Simulation summary

Y6AsSe5 [C2/m], (010) surface, 12.1 Å film by HSE12s → calculated band gap 0.00 eV
Sr2ZnGa4Al3 [P-4m2], neutral Al-on-Ga antisite (site 1 of 3), 30-atom cell by r2SCAN meta-GGA → average nearest-neighbor outward relaxation at the defect site 0.026 Å, maximum displacement of a host atom from its unrelaxed position 0.062 Å
monoclinic La6PtZn5 intermetallic [C2/m], neutral antisite Pt on the Zn sublattice (next to 8 La), 36-atom cell by DFT (PBEsol) → electronic density of states near the Fermi level (within about 0.4 eV) 0.833 states/eV per atom
tetragonal AsCuPdSbSr [P4/nmm], (100) surface, 9.0 Å film by vdW-DF3-opt1 (remark: doubtful) → electronic density of states near the Fermi level (within about 0.2 eV) 0.389 states/eV per atom
rhombohedral V2Mo2Al3 intermetallic [R-3m], substitutional W on the Mo site, 1 in 8 by HISS → electronic density of states near the Fermi level (within about 0.4 eV) 0.396 states/eV per atom
monoclinic Rh4Co intermetallic [C2/m], (100) surface, 11.4 Å film by r2SCAN meta-GGA → electronic density of states near the Fermi level (within about 0.2 eV) 1.400 states/eV per atom, degree of spin polarisation around EF -6.85 %, highest spin magnetic moment among all atomic sites 2.180 μ_B
orthorhombic EuZnIn intermetallic [Imm2] by r2SCAN meta-GGA → calculated band gap 0.00 eV
FeZn2 [I4/mmm], (110) surface, 7.3 Å film by DFT (PBEsol) → electron work function 4.38 eV
hexagonal CrNi7 intermetallic [P-6m2], substitutional Cu on the Ni site (site 1 of 3), 1 in 21 by DFT (PBEsol) (remark: doubtful) → M_tot per cell 2.779 μ_B
cubic PdAgTl2Cl6 (palladium silver thallium chloride) [Fm-3m] by DFT (PBEsol) → electronic density of states near the Fermi level (within about 0.4 eV) 0.235 states/eV per atom
TaVO5 [P4/n], (100) surface, 6.8 Å film by WC (remark: doubtful: it includes the strain energy of another functional's geometry) → γ_surf 0.60 J/m²
tetragonal RhCo2 intermetallic [P4/nmm], (100) surface, 6.5 Å film by HSE06 hybrid DFT → calculated band gap 0.00 eV
tetragonal Mg2InGa intermetallic [P4/mmm], substitutional Zn on the In site, 8.33% Zn by DFT-LDA (remark: doubtful) → electronic density of states near the Fermi level (within about 0.4 eV) 0.347 states/eV per atom
monoclinic AgIIn2Te3 [Cm], (010) surface, 6.7 Å film by AM05 (remark: doubtful: it includes the strain energy of another functional's geometry) → γ_surf 0.34 J/m²
β-B2CaH8 [P42/m], neutral H vacancy defect (site 3 of 3), 44-atom cell, from the pure elements by r2SCAN meta-GGA (remark: doubtful: it includes the strain energy of another functional's geometry) → energy of formation 1.88 eV
trigonal Co2Cu5Al5 intermetallic [P3m1] by EAM (force field) (remark: doubtful: it relaxed to a cell whose proportions differ from the given one's by over 8%) → elastic modulus C44 26.42 GPa, ν (Hill average) 0.355
tetragonal V5Ga3 intermetallic [I-4m2], neutral vanadium vacancy defect (next to 6 Ga and 6 V), 32-atom cell, V-rich by HSE06 hybrid DFT (remark: doubtful: it includes the strain energy of another functional's geometry) → energy of formation 2.07 eV
monoclinic HfNb5C4 (hafnium niobium carbide) [C2/m] by DFT (PBEsol) → cell volume per atom 13.1 Å^3/atom
monoclinic CdCu2GeS2Te2 [C2], substitutional Cl on the Te site, 1 in 8 by r2SCAN meta-GGA → cell parameter a 12.54 Å, unit-cell parameter b 5.825 Å, unit-cell parameter c 5.775 Å, mean distance between the dopant and its 4 nearest neighbours 2.687 Å, per-atom volume change ΔV/V0 -0.436 %
cubic MgPtSn intermetallic [F-43m] by LAK → electronic density of states near the Fermi level (within about 0.4 eV) 0.411 states/eV per atom
kesterite copper zinc tin sulfide, substitutional Rh on the Sn site, 1 in 4 by DSH (remark: doubtful) → M_tot per cell 1 μ_B, highest spin magnetic moment among all atomic sites 0.969 μ_B
tetragonal Ca2Zn3GaGe4 (calcium zinc gallium germanide) [P-4m2], neutral antisite Zn on the Ge sublattice (site 3 of 3), 30-atom cell by HSE06 hybrid DFT → electronic density of states near the Fermi level (within about 0.4 eV) 0.228 states/eV per atom
orthorhombic H2INa3 [Immm], (100) surface, 8.6 Å film by WC (remark: doubtful: it includes the strain energy of another functional's geometry) → γ_surf 0.27 J/m²
BaLa5Sb6 [C2/m] by HSEsol → calculated band gap 0.00 eV
Ba2CoN2 (barium cobalt nitride), thin (001)-oriented layer, about 13 Å thick (on the ordered crystal's own axes) by DFT (PBEsol) → electronic density of states near the Fermi level (within about 0.2 eV) 0.537 states/eV per atom, degree of spin polarisation around EF 91.41 %, highest spin magnetic moment among all atomic sites 0.761 μ_B
Cs2Ca2PAs [P4mm] by HSE06 hybrid DFT → calculated largest energy gap near the Fermi level 2.319 eV, calculated energy gap between occupied and unoccupied states 2.319 eV
trigonal Pt2Bi3Te (platinum bismuth telluride) [P-3], substitutional P on the Te site, 1 in 6 by r2SCAN meta-GGA → cell parameter a 8.109 Å, unit-cell parameter c 5.649 Å, mean distance between the dopant and its 3 nearest neighbours 2.354 Å, per-atom volume change ΔV/V0 -0.889 %
orthorhombic Y2PtZn3 intermetallic [Pmm2] by HSEsol → electronic density of states near the Fermi level (within about 0.4 eV) 0.518 states/eV per atom
monoclinic Ba6IrO2 (barium iridium oxide) [C2/m], substitutional Sr on the Ba site (next to 3 O), 1 in 18 by r2SCAN meta-GGA → cell parameter a 14.98 Å, unit-cell parameter b 4.410 Å, unit-cell parameter c 12.21 Å, mean distance between the dopant and its 3 nearest neighbours 2.430 Å, per-atom volume change ΔV/V0 -1.492 %
triclinic SSb2SeTe2 [P-1] by PET-OMAD-S+D3(BJ) (machine-learned potential) (remark: doubtful) → energy of mixing ΔE_mix (reference states: SbTeSe and SbTeS, both in space group C2/m) 4.334 meV atom⁻¹
Ni2AgIn2 intermetallic, thin (11-20)-oriented layer, about 9 Å thick, with Au for the outermost Ag by HSE06 hybrid DFT (remark: doubtful) → electronic density of states near the Fermi level (within about 0.2 eV) 0.418 states/eV per atom
monoclinic IrSiTe [P21/c], (001) surface, 14.5 Å film by r2SCAN meta-GGA → γ_surf 1.17 J/m²